Crystal; System; Method; Remark; S-H bond distance [angstrom]; S(adsorbate)-Si(surface) bond distance [angstrom]; z − z(top heavy atom of the adsorbate-free surface) [angstrom]
Si(111), with one H on each top Si atom; "S atom (in SH; bonded to H, and to Si of the surface) of reacted atomic S (turned into SH (with H from the slab, on Si)), coverage 0.87 per nm²"; r2SCAN+rVV10; other products may be lower; 1.35; 2.16; 2.1